Calculated properties

| Crystal | Symmetry | Functional | Remark | Result |
|---|---|---|---|---|
| IrY₂Si₂ | No. 127 | SevenNet-0 (machine-learned potential) | without LO-TO splitting | top zone-centre optical mode 388 1/cm |
| Al₂Nb₂Ti₃ | No. 166 | GGA-PBEsol | - | density of states within about 0.2 eV of the Fermi energy 1.185 states/eV per atom; G_VRH 39.77 GPa; polycrystalline Young's modulus (Hill) 108.7 GPa; elastic stiffness constant C11 189.1 GPa; elastic stiffness constant C12 127.6 GPa; elastic stiffness constant C13 85.75 GPa |